Relaxed structures from a DFT study of these cases:
- bis(ethylcyclopentadienyl)ruthenium adsorbed on a full inhibitor layer of acetic acid (bound by AcOH → C2H3O2* + ½ H2; 6.8 per nm²) on bare Co(0001)
- the reaction Ru(EtCp)2 → C14H17Ru* + H* (by C-H scission; Ru(EtCp)2 = bis(ethylcyclopentadienyl)ruthenium) at a full inhibitor layer of acetic acid (bound by AcOH → C2H3O2* + ½ H2; 6.8 per nm²) on bare Co(0001)
- the reaction Ru(EtCp)2 → Ru(EtCp)* + EtCp* (Ru(EtCp)2 = bis(ethylcyclopentadienyl)ruthenium) at a full inhibitor layer of acetic acid (bound by AcOH → C2H3O2* + ½ H2; 6.8 per nm²) on bare Co(0001)
- the reaction [C2H3O2]* + Ru(EtCp)2 → EtCp* + [C2H3O2]Ru(EtCp)* (Ru(EtCp)2 = bis(ethylcyclopentadienyl)ruthenium) at a full inhibitor layer of acetic acid (bound by AcOH → C2H3O2* + ½ H2; 6.8 per nm²) on bare Co(0001)
- bis(ethylcyclopentadienyl)ruthenium adsorbed on a full inhibitor layer of acetic acid (bound by AcOH → C2H3O2* + ½ H2; 6.8 per nm²), less one molecule per cell, on bare Co(0001)
- the reaction Ru(EtCp)2 → C14H17Ru* + H* (by C-H scission; Ru(EtCp)2 = bis(ethylcyclopentadienyl)ruthenium) at a full inhibitor layer of acetic acid (bound by AcOH → C2H3O2* + ½ H2; 6.8 per nm²), less one molecule per cell, on bare Co(0001)
- the reaction Ru(EtCp)2 → Ru(EtCp)* + EtCp* (Ru(EtCp)2 = bis(ethylcyclopentadienyl)ruthenium) at a full inhibitor layer of acetic acid (bound by AcOH → C2H3O2* + ½ H2; 6.8 per nm²), less one molecule per cell, on bare Co(0001)

They can include metastable forms and reference structures, such as a clean host or a free molecule. Learned potentials proposed many of the starting structures, and made any amorphous part.

A slab (C34Co112H48O20Ru, net moment 202.9 μB), relaxed in r2SCAN+rVV10 with the first 56 atoms held:
215
Lattice="13.0347 0 0 -6.5174 11.2884 0 0 0 30" pbc="T T F"
Co 3.724 0.537 6
Co 10.242 0.537 6
Co -0.466 1.344 6
Co 6.052 1.344 6
Co 1.862 2.15 6
Co 8.38 2.15 6
Co 4.19 2.957 6
Co 10.707 2.957 6
Co 0 3.763 6
Co 6.517 3.763 6
Co 2.328 4.569 6
Co 8.845 4.569 6
Co -1.862 5.375 6
Co 4.655 5.375 6
Co 0.465 6.182 6
Co 6.983 6.182 6
Co -3.724 6.988 6
Co 2.793 6.988 6
Co -1.397 7.794 6
Co 5.121 7.794 6
Co 0.931 8.601 6
Co 7.448 8.601 6
Co -3.259 9.407 6
Co 3.259 9.407 6
Co -0.931 10.213 6
Co 5.586 10.213 6
Co -5.121 11.02 6
Co 1.397 11.02 6
Co 5.121 0.269 8.001
Co 11.638 0.269 8.001
Co 0.931 1.075 8.001
Co 7.448 1.075 8.001
Co 3.259 1.881 8.001
Co 9.776 1.881 8.001
Co -0.931 2.688 8.001
Co 5.586 2.688 8.001
Co 1.397 3.494 8.001
Co 7.914 3.494 8.001
Co 3.724 4.3 8.001
Co 10.242 4.3 8.001
Co -0.465 5.107 8.001
Co 6.052 5.107 8.001
Co 1.862 5.913 8.001
Co 8.38 5.913 8.001
Co -2.328 6.719 8.001
Co 4.19 6.719 8.001
Co 0 7.526 8.001
Co 6.517 7.526 8.001
Co -4.19 8.332 8.001
Co 2.328 8.332 8.001
Co -1.862 9.138 8.001
Co 4.655 9.138 8.001
Co 0.466 9.945 8.001
Co 6.983 9.945 8.001
Co -3.724 10.751 8.001
Co 2.793 10.751 8.001
Co -0.465 1.356 10.026
Co 1.875 2.17 10.033
Co 8.394 2.16 10.023
Co 0.461 6.203 10.042
Co 7.003 6.181 10.038
Co 2.815 7.001 10.021
Co 7.466 8.618 10.035
Co 3.28 9.437 10.049
Co 3.741 0.532 10.071
Co 10.248 0.546 10.057
Co 6.04 1.354 10.066
Co 4.216 2.975 10.057
Co 10.723 2.977 10.07
Co 0.008 3.756 10.1
Co 6.526 3.768 10.053
Co 2.331 4.553 10.065
Co 8.866 4.588 10.071
Co -1.854 5.392 10.066
Co 4.642 5.38 10.09
Co -3.7 6.988 10.079
Co -1.389 7.808 10.101
Co 5.11 7.795 10.072
Co 0.923 8.622 10.073
Co -3.234 9.429 10.065
Co -0.915 10.226 10.1
Co 5.598 10.197 10.085
Co -5.111 11.007 10.078
Co 1.411 11.007 10.07
Co 0.961 1.119 11.907
Co 7.446 1.072 11.891
Co 3.253 1.883 11.943
Co 1.908 5.951 11.888
Co 6.553 7.561 11.908
Co 2.345 8.336 11.93
Co 11.661 0.288 11.967
Co 9.771 1.908 11.99
Co -0.952 2.629 12.016
Co 5.617 2.724 12.034
Co 7.936 3.487 11.959
Co 3.695 4.265 12.024
Co 10.279 4.33 12.02
Co -0.434 5.123 11.98
Co 6.068 5.123 11.967
Co 8.355 5.891 12.02
Co 0.024 7.524 12.025
Co -4.191 8.326 11.967
Co 4.636 9.104 12.025
Co -1.866 9.168 12.048
Co -3.738 10.752 12.033
Co 2.828 10.783 12.034
Co 5.123 0.314 12.064
Co 1.379 3.585 12.141
Co -2.32 6.733 12.069
Co 4.281 6.706 12.128
Co 0.5 9.965 12.076
Co 6.961 10.026 12.11
O 2.037 1.798 13.636
O 2.509 7.132 13.62
O 8.716 2.514 13.7
O 7.621 8.201 13.653
O 0.454 4.415 13.811
O 5.254 5.908 13.791
O 6.025 10.899 13.774
O 5.11 0.57 14.029
O -0.798 2.583 14.047
O 5.836 2.685 14.022
O 10.114 4.221 14.02
O 8.062 6.045 14.045
O -2.345 6.883 14.033
O 0.331 7.318 14.039
O -1.97 9.085 13.984
O 0.722 10.052 14.05
O 2.763 10.967 14.018
O 3.65 4.38 14.068
O 4.768 9.078 14.069
O -4.054 10.933 14.06
C 2.195 0.791 14.444
C 1.487 7.097 14.419
C 7.771 7.18 14.445
C 9.311 3.381 14.452
C -0.245 3.594 14.518
C 4.533 5.13 14.522
C 5.377 10.066 14.516
C 5.496 1.617 14.606
C -2.125 7.993 14.589
C 1.751 10.5 14.613
C 1.774 6.741 15.84
C 2.015 1.104 15.896
C 8.966 3.344 15.907
H 2.082 5.693 15.85
C 7.553 7.461 15.897
H 7.883 3.449 15.999
C -0.395 3.932 15.97
H -0.881 4.909 16.031
C 4.823 5.173 15.992
H 6.49 7.664 16.041
C 5.398 10.361 15.984
H 11.49 0.067 16.135
H 0.958 1.32 16.066
C 5.588 1.577 16.109
H 2.58 2.004 16.143
H 5.862 4.873 16.138
C -2.023 8.037 16.087
C 1.799 10.44 16.119
H 2.608 7.335 16.215
H 8.102 8.36 16.178
H 9.242 2.372 16.321
H -0.988 8.276 16.34
H 6.432 10.384 16.332
H 6.614 1.32 16.386
H 0.585 4.013 16.441
H 9.473 4.144 16.443
H 4.722 6.196 16.355
H 2.46 9.62 16.409
H 8.743 0.067 16.53
H 2.33 0.268 16.517
H 4.928 0.809 16.503
H 5.356 2.547 16.544
H -0.998 3.184 16.48
H 4.158 4.513 16.545
H 7.857 6.615 16.509
H 0.892 6.869 16.462
H -2.298 7.086 16.54
H -2.647 8.841 16.479
H 4.831 9.622 16.545
H 0.806 10.26 16.525
H -1.363 10.324 17.665
H 1.175 8.496 18.314
C -1.079 10.353 18.723
H -0.137 10.909 18.761
C 0.316 8.158 18.873
H 4.275 0.837 19.161
C -0.837 8.95 19.18
H 0.826 6.026 19.342
C 0.13 6.849 19.414
H -3.127 10.619 19.395
H 2.088 10.557 19.441
C -2.151 11.095 19.51
H 9.098 0.94 19.758
C -1.734 8.113 19.92
C -1.139 6.823 20.066
C 2.451 11.243 20.209
H -2.698 8.407 20.306
H 3.436 10.895 20.527
H -1.573 5.979 20.579
H -1.911 11.11 20.575
Ru 0.134 8.32 21.028
H 7.056 0.475 21.062
C 7.996 0.016 21.382
H 2.979 8.725 21.524
C 2.016 8.811 22.003
C 1.175 9.973 21.995
H 8.407 0.677 22.155
C 0.002 9.644 22.748
C 1.364 7.783 22.75
H 1.749 6.792 22.934
H -0.826 10.311 22.938
C 0.117 8.299 23.213
H -0.608 7.768 23.81

A slab (C32Co112H45O18Ru, net moment 202.5 μB), relaxed in r2SCAN+rVV10 with the first 56 atoms held:
208
Lattice="13.0347 0 0 -6.5174 11.2884 0 0 0 30" pbc="T T F"
Co 3.724 0.537 6
Co 10.242 0.537 6
Co -0.466 1.344 6
Co 6.052 1.344 6
Co 1.862 2.15 6
Co 8.38 2.15 6
Co 4.19 2.957 6
Co 10.707 2.957 6
Co 0 3.763 6
Co 6.517 3.763 6
Co 2.328 4.569 6
Co 8.845 4.569 6
Co -1.862 5.375 6
Co 4.655 5.375 6
Co 0.465 6.182 6
Co 6.983 6.182 6
Co -3.724 6.988 6
Co 2.793 6.988 6
Co -1.397 7.794 6
Co 5.121 7.794 6
Co 0.931 8.601 6
Co 7.448 8.601 6
Co -3.259 9.407 6
Co 3.259 9.407 6
Co -0.931 10.213 6
Co 5.586 10.213 6
Co -5.121 11.02 6
Co 1.397 11.02 6
Co 5.121 0.269 8.001
Co 11.638 0.269 8.001
Co 0.931 1.075 8.001
Co 7.448 1.075 8.001
Co 3.259 1.881 8.001
Co 9.776 1.881 8.001
Co -0.931 2.688 8.001
Co 5.586 2.688 8.001
Co 1.397 3.494 8.001
Co 7.914 3.494 8.001
Co 3.724 4.3 8.001
Co 10.242 4.3 8.001
Co -0.465 5.107 8.001
Co 6.052 5.107 8.001
Co 1.862 5.913 8.001
Co 8.38 5.913 8.001
Co -2.328 6.719 8.001
Co 4.19 6.719 8.001
Co 0 7.526 8.001
Co 6.517 7.526 8.001
Co -4.19 8.332 8.001
Co 2.328 8.332 8.001
Co -1.862 9.138 8.001
Co 4.655 9.138 8.001
Co 0.466 9.945 8.001
Co 6.983 9.945 8.001
Co -3.724 10.751 8.001
Co 2.793 10.751 8.001
Co -0.475 1.358 10.017
Co 1.897 2.166 10.04
Co 8.393 2.164 10.041
Co 2.35 4.567 10.044
Co -1.849 5.373 10.048
Co 2.82 6.997 10.015
Co 0.932 8.617 10.043
Co 7.46 8.625 10.042
Co -3.229 9.439 10.043
Co 10.236 0.542 10.072
Co 3.736 0.558 10.11
Co 6.038 1.361 10.07
Co 4.211 2.966 10.096
Co 10.72 2.968 10.082
Co 0 3.759 10.069
Co 6.531 3.765 10.064
Co 8.862 4.589 10.084
Co 4.668 5.367 10.067
Co 0.469 6.196 10.053
Co 7.014 6.183 10.061
Co -3.699 6.993 10.051
Co -1.377 7.832 10.073
Co 5.129 7.81 10.052
Co 3.285 9.438 10.062
Co -0.919 10.24 10.092
Co 5.601 10.199 10.105
Co -5.111 11.001 10.062
Co 1.409 11.01 10.067
Co 0.933 1.112 11.863
Co 7.44 1.059 11.893
Co 1.912 5.959 11.907
Co 6.547 7.547 11.936
Co -4.172 8.34 11.926
Co 2.331 8.311 11.912
Co 11.635 0.282 11.974
Co 9.761 1.923 12.016
Co -0.929 2.619 12.023
Co 5.616 2.727 12.049
Co 1.412 3.548 11.985
Co 7.945 3.505 12.001
Co 3.704 4.305 12.03
Co 10.3 4.333 12.015
Co -0.389 5.089 12.009
Co 6.083 5.139 11.984
Co 8.428 5.938 12.049
Co -2.265 6.705 11.963
Co 4.248 6.732 11.992
Co 0.001 7.491 12.022
Co 4.602 9.101 12.046
Co -1.908 9.18 12.024
Co 0.493 9.886 12.038
Co -3.737 10.784 12.026
Co 5.164 0.288 12.079
Co 3.209 1.908 12.081
Co 6.959 10.026 12.139
Co 2.782 10.787 12.067
O 7.586 8.282 13.603
O 0.619 4.374 13.718
O 5.304 6.041 13.706
O -1.076 6.954 13.732
O 8.789 2.645 13.769
O 6.002 10.914 13.778
O 2.756 1.786 14.041
O 5.788 2.67 14.023
O 10.26 4.306 14.034
O -2.036 8.95 14.017
O 0.792 9.531 13.987
O -4.036 10.852 13.973
O 5.419 0.46 14.051
O -0.644 2.565 14.053
O 3.674 4.554 14.052
O 8.306 6.231 14.11
O 4.71 9.122 14.091
O 2.53 10.938 14.058
C -0.002 3.541 14.484
C 9.465 3.468 14.496
C 4.548 5.326 14.477
C 7.911 7.356 14.452
C -1.545 7.904 14.472
C 5.309 10.124 14.526
C 2.52 0.665 14.58
C 5.651 1.564 14.615
C 1.662 10.207 14.609
C 0.059 3.843 15.946
C 4.795 5.491 15.941
C -1.487 7.679 15.95
C 7.805 7.742 15.893
H 11.352 0.215 16.041
C 9.234 3.387 15.973
C 5.244 10.493 15.975
C 2.249 0.654 16.06
C 5.823 1.563 16.112
H -0.462 4.792 16.094
H 6.775 8.031 16.104
H -4.6 8.621 16.053
C 1.664 10.09 16.108
H 8.194 3.659 16.169
H 5.796 5.107 16.158
H 4.79 6.555 16.186
H -2.016 6.752 16.188
H -0.443 7.554 16.241
H 1.365 1.261 16.266
H 6.893 1.595 16.33
H 9.377 2.357 16.307
H 1.094 3.988 16.258
H 2.157 9.153 16.38
H 6.253 10.523 16.389
H -4.426 10.926 16.415
H 5.365 2.452 16.546
H -0.421 3.063 16.535
H 9.9 4.059 16.51
H 4.052 4.968 16.536
H 8.111 6.926 16.544
H -1.923 8.518 16.487
H 4.621 9.798 16.533
H 0.642 10.046 16.482
H 5.407 0.659 16.552
H 3.089 1.097 16.592
H 2.026 6.453 16.606
H 2.207 10.914 16.566
H 3.04 3.088 17.416
C 1.9 6.659 17.66
H -0.163 5.901 18.076
H 3.843 7.615 18.245
C 0.736 6.372 18.438
C 3.068 3.342 18.465
C 2.857 7.275 18.525
H 5.108 4.234 18.72
H 1.055 2.689 19.199
C 4.161 3.951 19.153
Ru 2.424 5.266 19.248
C 2.015 3.138 19.409
H -1.822 6.204 19.812
C 0.96 6.807 19.783
C 2.28 7.361 19.83
H -0.868 4.838 20.389
C 3.78 4.12 20.518
C -1.213 5.843 20.643
C 2.45 3.617 20.689
H 2.752 7.785 20.704
C -0.033 6.771 20.904
H -0.406 7.789 21.075
H 4.394 4.554 21.292
H -1.857 5.774 21.521
H 0.638 3.767 21.786
H 0.476 6.479 21.827
C 1.687 3.524 21.974
H 1.698 2.482 22.316
H 2.315 5.453 22.737
C 2.238 4.418 23.078
H 3.234 4.096 23.387
H 1.595 4.393 23.959
